DFT results

According to DFT-PBE, SnSi3O8 [P2] (remark: doubtful: it includes the strain energy of another functional's geometry) has a formation enthalpy of -2.25 eV atom⁻¹. According to DFT-PBEsol, Sr2CaMgF8 [I4/mmm] has a formation enthalpy of -3.76 eV atom⁻¹. At the DFT-PBE level, BiLa₂Sb [No. 166] (remark: doubtful: it includes the strain energy of another functional's geometry) shows a formation enthalpy of -1.17 eV atom⁻¹. At the DFT-PBE level, Ti2GaAl [Pmmm] (remark: doubtful: it includes the strain energy of another functional's geometry) shows a formation enthalpy of -0.42 eV atom⁻¹. At the MACE-MPA-0 (machine-learned potential) level, AlN₄ScY₂ [No. 160] shows a formation enthalpy of -1.52 eV atom⁻¹. According to MACE-MPA-0 (machine-learned potential), SnSiO4 [I-4] has a formation enthalpy of -2.22 eV atom⁻¹. At the DFT-PBE level, N₂OSiZr [No. 9] shows a formation enthalpy of -1.80 eV atom⁻¹. At the PBE+D3(BJ) level, Al₄Li₉ [No. 2] (remark: doubtful: it includes the strain energy of another functional's geometry) shows a formation enthalpy of -0.17 eV atom⁻¹.